First-principles data

Compound, Symmetry, Case, Functional, Result
FeIn2Ti2, I4/mmm, -, r²SCAN, mean atomic volume 18 A^3/atom
Al6AsP5, C2, Si_P, "r2SCAN+rVV10, against HSE06's band edges", depth of the defect's deepest level from the nearer band edge 0.81 eV; position of the defect's donor level below E_CBM 1.80 eV; dopant acceptor level above the VBM 0.81 eV
KP4Pa3, R-3m, -, r²SCAN, formation energy from the elements -1.2 eV atom⁻¹
BrF2In, P3_221, -, r2SCAN+rVV10, formation energy from the elements -2.1 eV atom⁻¹
Cu2MgSnTe4, I-42m, -, r2SCAN+rVV10, theoretical density 5.49 g/cm3; energy relative to competing phases 28 meV per atom; energy of cohesion 3.30 eV atom⁻¹
ReN2H, R3m, -, HSE06, calculated VBM–CBM gap 0.7 eV
CdGeHgP4Si, I-4, -, r²SCAN, mean atomic volume 22 A^3/atom
NaV6S8, P2, -, r²SCAN, calculated VBM–CBM gap 0.0 eV